Task: estimate the r2SCAN meta-GGA result for hexagonal Y$_3$IrAl$_3$SnGe (space group No. 174).
Answer: color coordinate L* 75, color coordinate a* 0.00, colour coordinate b* 0.00 and C*$_{ab}$ 0.00

Q: What does r2SCAN+rVV10 give for orthorhombic europium indium phosphide Eu$_3$InP$_3$ (space group No. 62)?
A: The color coordinate L* is 63, the color coordinate a* is -2, the colour coordinate b* is -6 and the C*$_{ab}$ is 6.

Q: What does r2SCAN meta-GGA give for monoclinic Ni-Cu compound NiCu$_5$ (space group No. 8)?
A: The color coordinate L* is 85, the color coordinate a* is 1, the colour coordinate b* is 5 and the C*$_{ab}$ is 5.

Task: estimate the r2SCAN meta-GGA result for tetragonal Mg-In-Sn compound Mg$_2$In$_9$Sn (space group No. 123).
Answer: color coordinate L* 96, color coordinate a* 0.00, colour coordinate b* 0.00 and C*$_{ab}$ 0.00

Q: What does r2SCAN meta-GGA give for Ba4MgAg3 (space group Pmm2)?
A: The color coordinate L* is 79, the color coordinate a* is 1, the colour coordinate b* is 9 and the C*$_{ab}$ is 9.

Task: estimate the r2SCAN meta-GGA result for TaRuZn (space group Cmcm).
Answer: color coordinate L* 74, color coordinate a* 0.00, colour coordinate b* -2 and C*$_{ab}$ 3

Task: estimate the r2SCAN meta-GGA result for orthorhombic Ca-Mg-Pd compound CaMg$_3$Pd (space group No. 62).
Answer: color coordinate L* 92, color coordinate a* -1, colour coordinate b* 8 and C*$_{ab}$ 8

Q: What does r2SCAN meta-GGA give for cubic Sc-Ni-Ir compound ScNi$_4$Ir (space group No. 216)?
A: The color coordinate L* is 81, the color coordinate a* is 2, the colour coordinate b* is -2 and the C*$_{ab}$ is 3.

Task: estimate the r2SCAN meta-GGA result for monoclinic Ba-Ag-Au compound Ba$_3$Ag$_2$Au$_4$ (space group No. 12).
Answer: color coordinate L* 76, color coordinate a* -2, colour coordinate b* 10 and C*$_{ab}$ 10

Q: What does r2SCAN meta-GGA give for orthorhombic La-Pt-Au compound La$_3$PtAu$_2$ (space group No. 71)?
A: The color coordinate L* is 93, the color coordinate a* is -13, the colour coordinate b* is 40 and the C*$_{ab}$ is 42.

Q: What does r2SCAN meta-GGA give for cubic Mg-Ti-Ir-Ga compound MgTiIrGa (space group No. 216)?
A: The color coordinate L* is 75, the color coordinate a* is 12, the colour coordinate b* is 0.00 and the C*$_{ab}$ is 12.

Task: estimate the r2SCAN meta-GGA result for Nb5Mo4Cu (space group P4/mmm).
Answer: color coordinate L* 81, color coordinate a* 2, colour coordinate b* 2 and C*$_{ab}$ 3

Q: What does r2SCAN meta-GGA give for tetragonal sodium technetium rhodium phosphide NaTcRhP$_2$ (space group No. 119)?
A: The color coordinate L* is 75, the color coordinate a* is -5, the colour coordinate b* is 4 and the C*$_{ab}$ is 6.

Q: What does r2SCAN meta-GGA give for monoclinic Pd-Ag-Au compound PdAg$_4$Au (space group No. 12)?
A: The color coordinate L* is 83, the color coordinate a* is 0.00, the colour coordinate b* is 7 and the C*$_{ab}$ is 7.

Q: What does r2SCAN meta-GGA give for tetragonal calcium iridium zinc phosphide Ca$_2$Ir$_4$ZnP$_3$ (space group No. 115)?
A: The color coordinate L* is 78, the color coordinate a* is -2, the colour coordinate b* is 5 and the C*$_{ab}$ is 5.

Q: What does r2SCAN meta-GGA give for tetragonal Ca-Mg-Au compound CaMg$_4$Au$_5$ (space group No. 123)?
A: The color coordinate L* is 91, the color coordinate a* is 0.00, the colour coordinate b* is -2 and the C*$_{ab}$ is 2.